Simulation summary

Crystal  Symmetry  System  Functional  Remark  Surface formation energy [J/m^2]  experimental value
Sc1 Zr7(010) surface  Immm  9.8 Å film  GGA-PBEsol  -  1.91  -
Al1 Ga5 Mg6(001) surface  Immm  19.2 Å film  MACE-MPA-0 (machine-learned potential)  -  0.59  -
Ge1 Na1 P1(11-20) surface  P63mc  5.4 Å film  PET-OMAD-S (machine-learned potential)  -  0.58  -
Al2 As1 Bi1(110) surface  I-42d  8.5 Å film  PET-OMAD-S (machine-learned potential)  -  0.55  -
PtAg5  P4/mmm  (110) surface, 8.0 Å film  r²SCAN  -  1.15  -
Mg4 Mn1 S1 Te4(100) surface  I-4  14.7 Å film  r²SCAN  doubtful: it includes the strain energy of another functional's geometry  0.71  -
Hf1 Nb2 Si2 Zr1(100) surface  I4mm  5.7 Å film  vdW-DF3-opt1  doubtful: it includes the strain energy of another functional's geometry  2.59  -
MgTiIrGa  F-43m  (110) surface, 19.7 Å film  r²SCAN  -  1.77  -
YCr2O6  P-31m  (10-11) surface, 12.7 Å film  GGA-PBEsol  -  0.64  -
Co3 Fe5 Ni1 Pt1(110) surface  P4mm  7.7 Å film  EAM (force field)  -  1.92  -
As2 In2 Mg1(0001) surface  P63/mmc  8.6 Å film  LDA  doubtful: it includes the strain energy of another functional's geometry  0.86  -
Ge1 Y1 Zr1(001) surface  I4/mmm  7.9 Å film  GGA-PBEsol  -  0.96  -
Ca1 Ga2 La1 Pd4(11-20) surface  P-6m2  10.9 Å film  WC  doubtful: it includes the strain energy of another functional's geometry  1.26  -
Cr3Ru  P4/mmm  (110) surface, 4.0 Å film  r²SCAN  doubtful  2.30  -
Ag1 Pd2 W1(110) surface  P4/mmm  5.9 Å film  HSE12s  doubtful: it includes the strain energy of another functional's geometry  1.74  -
P1 Pd1 Sc1(10-10) surface  P-62m  22.6 Å film  GGA-PBEsol  -  1.87  -
Rh1 Sn1 Zn1(110) surface  F-43m  4.3 Å film  GGA-PBEsol  -  1.13  -
Ga1 Ti1 Zn1 Zr1(100) surface  I-4m2  8.3 Å film  r²SCAN+D3(BJ)-ATM  -  1.91  -
Al1 Ca1 Ga2 Pd4(10-10) surface  R-3m  5.0 Å film  r²SCAN+D3(BJ)  doubtful: it includes the strain energy of another functional's geometry  1.38  -
Cr8 W1(110) surface  I4/mmm  18.2 Å film  WC  doubtful: it includes the strain energy of another functional's geometry  3.77  -
Ag2 Cr2 Se6 Ti1(10-11) surface  P-31m  8.3 Å film  GGA-PBEsol  -  0.56  -
face-centered cubic nickel(111) surface  -  10.0 Å film  LDA  doubtful: it includes the strain energy of another functional's geometry  2.52  Ni (Fm-3m): mean surface energy = 2.28 J/m²
Bi1 Pd4 Pt1(010) surface  C2/m  8.5 Å film  GGA-PBEsol  -  1.68  -
Bi1 Sn2 Sr2(110) surface  Cmmm  4.4 Å film  r²SCAN+SOC  doubtful: it includes the strain energy of another functional's geometry  0.60  -
Cr1 La1 O1 Se2(010) surface  C2/m  5.8 Å film  r²SCAN  -  1.02  -
Ga2 Sr1 Y1 Zn2(11-20) surface  P-3m1  4.4 Å film  HISS  doubtful: it includes the strain energy of another functional's geometry  1.13  -
SrAg2GeSi  I4mm  (100) surface, 4.4 Å film  r²SCAN  -  0.98  -
Fe3 Ta2 V1(10-10) surface  P63/mmc  4.2 Å film  PBEsol+SOC  doubtful  3.39  -
CoGa3  P42/mnm  (100) surface, 6.2 Å film  GGA-PBEsol  -  1.74  -
Cu2 S5 Sr2 U1(010) surface  C2/m  5.9 Å film  MACE-MPA-0 (machine-learned potential)  -  0.73  -
BaCaC2O6  P21/m  (010) surface, 10.4 Å film  GGA-PBEsol  -  0.76  -
At1 P1 Zn2(110) surface  I-42d  8.5 Å film  r²SCAN  -  0.40  -